BaBiO$_3$ (space group R3), V$_\text{O}^{0}$ center (site 2 of 2), 30-atom cell, μ$_i$ = μ$_i$(pure element) by PBEsol => E$_{form}$ 1.3 eV
TaNb$_6$MoC$_4$ (space group P3m1), V$_\text{C}^{0}$ center (site 2 of 4), 48-atom cell, μ$_i$ = μ$_i$(pure element) by PBEsol => E$_{form}$ 3.1 eV
PdNi$_2$Si$_2$ (space group P4/mbm), V$_\text{Si}^{0}$ center, 30-atom cell, μ$_i$ = μ$_i$(pure element) by HSE06 (remark: doubtful: it includes the strain energy of another functional's geometry) => E$_{form}$ 1.7 eV
Hf$_5$CN$_4$ (space group I4/mmm), V$_\text{Hf}^{0}$ center (next to 1 C and 5 N), 50-atom cell, μ$_i$ = μ$_i$(pure element) by r2SCAN+SOC (remark: doubtful: it includes the strain energy of another functional's geometry) => E$_{form}$ 2.4 eV
La$_2$Fe$_2$GeSi (space group P4mm), Fe$_\text{Ge}^{0}$ center, 24-atom cell, μ$_i$ = μ$_i$(pure element) by r²SCAN (remark: doubtful: the cells may be in different spin or electronic states, so their differences needn't come from the stated change) => E$_{form}$ 0.8 eV
Ca$_2$NI (space group P6$_3$/mmc), V$_\text{N}^{0}$ center, 32-atom cell, μ$_i$ = μ$_i$(pure element) by PBEsol => E$_{form}$ 3.5 eV
In$_8$Te$_4$Se$_3$S (space group Pm), V$_\text{Te}^{0}$ center (site 1 of 4), 32-atom cell, μ$_i$ = μ$_i$(pure element) by LDA (remark: doubtful: it includes the strain energy of another functional's geometry) => E$_{form}$ 2.0 eV
Sc$_4$InGeC$_2$ (space group P$\bar{6}$m2), V$_\text{C}^{0}$ center, 32-atom cell, μ$_i$ = μ$_i$(pure element) by LDA (remark: doubtful: it includes the strain energy of another functional's geometry) => E$_{form}$ 1.4 eV
ZrRuPdGa (space group I$\bar{4}$m2), Ru$_\text{Zr}^{0}$ center, 32-atom cell, μ$_i$ = μ$_i$(pure element) by PET-OMat-S (machine-learned potential) => E$_{form}$ 2.3 eV
Ti2VMo5N4 (space group Pmm2), neutral Mo vacancy (site 1 of 5), 24-atom cell, from the pure elements by LAK (remark: doubtful: it includes the strain energy of another functional's geometry) => E$_{form}$ 1.9 eV
Sb$_3$Te$_2$ (space group R$\bar{3}$m), Sb$_\text{Te}^{0}$ center, Te-rich limit, 65-atom supercell by LDA (remark: doubtful: it includes the strain energy of another functional's geometry) => E$_{form}$ 0.7 eV
Ba$_4$SrSn$_3$O$_{12}$ (space group Im$\bar{3}$m), V$_\text{O}^{0}$ center (next to 2 Sn), 40-atom cell, μ$_i$ = μ$_i$(pure element) by r²SCAN (remark: doubtful: it includes the strain energy of another functional's geometry) => E$_{form}$ -0.8 eV
Y$_3$Ni$_8$Ag (space group Cm), V$_\text{Y}^{0}$ center (next to 1 Ag, 12 Ni and 3 Y), 36-atom cell, μ$_i$ = μ$_i$(pure element) by PET-OMat-S (machine-learned potential) => E$_{form}$ 2.2 eV
LaN$_2$ (space group I4/mmm), V$_\text{La}^{0}$ center, La-rich limit, 24-atom supercell by LAK (remark: doubtful: it includes the strain energy of another functional's geometry) => E$_{form}$ 4.6 eV
Nb$_2$Co$_3$Cu (space group R$\bar{3}$m), V$_\text{Nb}^{0}$ center, 24-atom cell, μ$_i$ = μ$_i$(pure element) by PET-OMat-S (machine-learned potential) => E$_{form}$ 2.2 eV
CaIn$_2$PbBr$_6$ (space group R3), Br$_\text{In}^{0}$ center (site 2 of 2), 30-atom cell, μ$_i$ = μ$_i$(pure element) by r²SCAN => E$_{form}$ 1.7 eV
ZnBi2MnO6 (space group R3), neutral O interstitial, 30-atom cell, from the pure elements by GAM (remark: doubtful: it includes the strain energy of another functional's geometry) => E$_{form}$ 1.8 eV
Sc7Ge2Te2 (space group Imm2), neutral Te-on-Ge antisite, 33-atom cell, from the pure elements by HSE06 (remark: doubtful: it includes the strain energy of another functional's geometry) => E$_{form}$ 0.0 eV
In$_6$Ga$_2$P$_3$As$_5$ (space group P1), V$_\text{P}^{0}$ center (next to 2 Ga and 2 In), 32-atom cell, μ$_i$ = μ$_i$(pure element) by PBEsol => E$_{form}$ 2.5 eV
Ca$_4$Mg (space group I4/m), Mg$_\text{Ca}^{0}$ center, Ca-rich limit, 25-atom supercell by HSE06 (remark: doubtful: it includes the strain energy of another functional's geometry) => E$_{form}$ 0.2 eV
monoclinic Li$_3$VF$_6$, v$_\text{Li}^{0}$ center (site 5 of 5), 60-atom cell, μ$_i$ = μ$_i$(pure element) by r2SCAN+rVV10 => E$_{form}$ 3.7 eV
NbTi$_5$C$_6$ (space group P$\bar{3}$m1), V$_\text{C}^{0}$ center (site 2 of 3), 48-atom cell, μ$_i$ = μ$_i$(pure element) by MACE-MPA-0 (machine-learned potential) => E$_{form}$ 0.7 eV
Mg$_2$Pt$_3$Si (space group R$\bar{3}$m), Pt$_\text{Mg}^{0}$ center, 24-atom cell, μ$_i$ = μ$_i$(pure element) by r²SCAN => E$_{form}$ 1.4 eV
SnAl$_2$O$_4$ (space group Ama2), V$_\text{O}^{0}$ center (site 1 of 3), 42-atom cell, μ$_i$ = μ$_i$(pure element) by SevenNet-l3i5 (machine-learned potential) => E$_{form}$ 5.9 eV
Sc$_3$AuO (space group I4/mcm), V$_\text{Au}^{0}$ center, 30-atom cell, μ$_i$ = μ$_i$(pure element) by PBEsol => E$_{form}$ 4.1 eV
SrAg$_3$Ga$_9$ (space group P$\bar{1}$), V$_\text{Ga}^{0}$ center (site 4 of 5), 26-atom cell, μ$_i$ = μ$_i$(pure element) by OFR2 (remark: doubtful: it includes the strain energy of another functional's geometry) => E$_{form}$ -0.2 eV
LaCuZnGa2 (space group I-4m2), neutral Cu-on-Ga antisite, 25-atom cell, from the pure elements by PBEsol => E$_{form}$ 1.1 eV
HfSn$_3$O$_8$ (space group P2), Cu$_\text{i}^{0}$ center, 24-atom cell, μ$_i$ = μ$_i$(pure element) by r²SCAN => E$_{form}$ 4.3 eV
W2Mo2STe7 (space group P1), neutral H interstitial, 24-atom cell, from the pure elements by HSE06 (remark: doubtful: it includes the strain energy of another functional's geometry) => E$_{form}$ 0.8 eV
Ti$_3$Ir$_4$In (space group P4/mmm), V$_\text{Ti}^{0}$ center (site 3 of 3), 32-atom cell, μ$_i$ = μ$_i$(pure element) by PBEsol => E$_{form}$ 3.4 eV
Cs$_2$TaBr$_6$ (space group Fm$\bar{3}$m), V$_\text{Ta}^{0}$ center, 36-atom cell, μ$_i$ = μ$_i$(pure element) by r2SCAN+SOC => E$_{form}$ 3.8 eV
Sc$_5$SbBi$_4$ (space group Immm), Cu$_\text{i}^{0}$ center, 30-atom cell, μ$_i$ = μ$_i$(pure element) by OFR2 (remark: doubtful: it includes the strain energy of another functional's geometry) => E$_{form}$ 0.3 eV